First-principles data

SrFe12O19 [P63/mmc], neutral Fe vacancy (site 1 of 5), 64-atom cell, from the pure elements | DFT (PBEsol) (remark: doubtful) | formation enthalpy: 2.23 eV
Pb₇Se₅Te₂ [C2/m], neutral vacancy on the Se sublattice (site 3 of 3), 42-site supercell, all Δμ = 0 relative to the elemental phases | DFT-LDA (remark: doubtful: it includes the strain energy of another functional's geometry) | formation enthalpy: 2.50 eV
CsAgSe4 [P212121], neutral Ag vacancy, 24-atom cell, from the pure elements | DFT-LDA (remark: doubtful: it includes the strain energy of another functional's geometry) | formation enthalpy: 1.01 eV
AuInSn [P63mc], neutral Au vacancy, 24-atom cell, from the pure elements | TM (remark: doubtful: it includes the strain energy of another functional's geometry) | formation enthalpy: 0.74 eV
ordered Cd₀.₇₅Zn₀.₂₅Se₀.₇₅Te₀.₂₅ [Pmm2], neutral vacancy on the Cd sublattice (site 3 of 3), 32-site supercell, all Δμ = 0 relative to the elemental phases | DFT-LDA (remark: doubtful: it includes the strain energy of another functional's geometry) | formation enthalpy: 3.30 eV
Sc5Sn2Sb [I4/mcm], neutral Sc vacancy (11-fold site), 32-atom cell, from the pure elements | PET-OMAD-S (machine-learned potential) | formation enthalpy: 1.81 eV
Ba3ZrTa2O9 [P4/mmm], neutral Ba vacancy (site 1 of 2), 30-atom cell, from the pure elements | MACE-MPA-0 (machine-learned potential) | formation enthalpy: 1.20 eV
ScMoO4F [C2/m], neutral F interstitial, 28-atom cell, from the pure elements | mBEEF (remark: doubtful: it includes the strain energy of another functional's geometry) | formation enthalpy: 0.16 eV
TaTe₂H [R3m], neutral vacancy on the Te sublattice (site 1 of 2), 28-site supercell, all Δμ = 0 relative to the elemental phases | PET-OMat-S+D3(BJ) (machine-learned potential) | formation enthalpy: 2.25 eV
ZrPt₅Zn₄ [P4/mmm], neutral Pt interstitial, 40-site supercell, all Δμ = 0 relative to the elemental phases | PET-OMat-S (machine-learned potential) | formation enthalpy: 4.11 eV
Sr5Bi3O [Fmmm], neutral Sr vacancy (site 3 of 3), 36-atom cell, from the pure elements | DFT (r2SCAN) | formation enthalpy: 3.11 eV
RbMnSe2 [I-4m2], neutral Se vacancy, 36-atom cell, from the pure elements | DFT (PBEsol) | formation enthalpy: 1.45 eV
InGa₆As₄Sb₃ [P1], neutral Sb-on-As antisite defect (site 1 of 4), 28-site supercell, all Δμ = 0 relative to the elemental phases | hybrid DFT (HSE06) (remark: doubtful: it includes the strain energy of another functional's geometry) | formation enthalpy: 0.44 eV
Cs4Ag2PBi [Amm2], neutral Ag-on-Bi antisite, 32-atom cell, from the pure elements | hybrid DFT (HSE06) (remark: doubtful: it includes the strain energy of another functional's geometry) | formation enthalpy: 2.63 eV
Ca2IrRh3 [R-3m], neutral Ir vacancy, 24-atom cell, from the pure elements | SevenNet-l3i5 (machine-learned potential) | formation enthalpy: 1.52 eV
Pt₂Cu₃Al₂ [R3m], neutral vacancy on the Al sublattice (next to 6 Al, 3 Cu and 3 Pt), 28-site supercell, all Δμ = 0 relative to the elemental phases | SevenNet-0 (machine-learned potential) | formation enthalpy: 1.15 eV
V₁₂RuGe₃ [Pmmm], neutral vacancy on the vanadium sublattice (site 3 of 5), 32-site supercell, all Δμ = 0 relative to the elemental phases | hybrid DFT (HSE06) (remark: doubtful: it includes the strain energy of another functional's geometry) | formation enthalpy: 2.71 eV
Zr₅SnSb₂ [C2/c], neutral vacancy on the Zr sublattice (site 1 of 3), 32-site supercell, all Δμ = 0 relative to the elemental phases | SOGGA (remark: doubtful: it includes the strain energy of another functional's geometry) | formation enthalpy: 2.29 eV
MgScCu₂Ga₂ [P3̄m1], neutral Mg-on-Cu antisite defect, 36-site supercell, all Δμ = 0 relative to the elemental phases | DFT-LDA (remark: doubtful: it includes the strain energy of another functional's geometry) | formation enthalpy: 0.42 eV
ordered Sr₀.₅Ca₀.₅IrSi [P4mm], neutral vacancy on the Si sublattice (site 1 of 2), 24-site supercell, all Δμ = 0 relative to the elemental phases | r2SCAN-L (remark: doubtful: it includes the strain energy of another functional's geometry) | formation enthalpy: 2.85 eV
ScIn6GaN8 [Pm], neutral Ga-on-In antisite (site 5 of 6), 32-atom cell, from the pure elements | DFT (r2SCAN) | formation enthalpy: -0.77 eV
Ca₂VO₃ [Immm], neutral vacancy on the O sublattice (site 1 of 2), 36-site supercell, all Δμ = 0 relative to the elemental phases | DFT (PBEsol) | formation enthalpy: 5.97 eV
NbWTi2C4 [R-3m], neutral W-on-Nb antisite, 32-atom cell, from the pure elements | AM05 (remark: doubtful: it includes the strain energy of another functional's geometry) | formation enthalpy: 1.14 eV
Ca₂Ga₂Al₅ [P4/mmm], neutral Ga-on-Al antisite defect (10-fold site), 36-site supercell, all Δμ = 0 relative to the elemental phases | DFT (PBEsol) | formation enthalpy: -0.12 eV
FrInO2 [I-42d], neutral O vacancy, 32-atom cell, from the pure elements | DFT (PBEsol) | formation enthalpy: 2.93 eV
ScCu₉Al₂ [C2/m], neutral vacancy on the Cu sublattice (6-fold site), 36-site supercell, all Δμ = 0 relative to the elemental phases | BEEF-vdW (remark: doubtful: it includes the strain energy of another functional's geometry) | formation enthalpy: -0.69 eV
ordered Ga₀.₂₅Al₀.₇₅P₀.₅As₀.₅ [R3m], neutral P-on-Al antisite defect (next to 3 As and 1 P), 32-site supercell, all Δμ = 0 relative to the elemental phases | DFT (r2SCAN) | formation enthalpy: 3.17 eV
Au3Ag2 [P4/m], neutral Au vacancy (next to 8 Ag and 4 Au), 30-atom cell, Au-rich | hybrid DFT (HSE06) (remark: doubtful: it includes the strain energy of another functional's geometry) | formation enthalpy: 0.89 eV
Sc₃GaAl₂N₆ [P3̄m1], neutral Ga-on-Sc antisite defect (site 2 of 2), 48-site supercell, all Δμ = 0 relative to the elemental phases | N12 (remark: doubtful: it includes the strain energy of another functional's geometry) | formation enthalpy: 3.60 eV
CrHfCN [Cm], neutral C vacancy, 32-atom cell, from the pure elements | DFT (PBEsol) (remark: doubtful) | formation enthalpy: 0.94 eV
Ir3Al4 [R-3m], neutral Al vacancy (13-fold site), 28-atom cell, Al-rich | DFT (PBEsol) | formation enthalpy: 3.58 eV
ordered In₀.₄Ga₀.₂Al₀.₄N [I4̄m2], neutral vacancy on the N sublattice (next to 2 Al and 2 Ga), 50-site supercell, all Δμ = 0 relative to the elemental phases | r2SCAN+D4 | formation enthalpy: 4.63 eV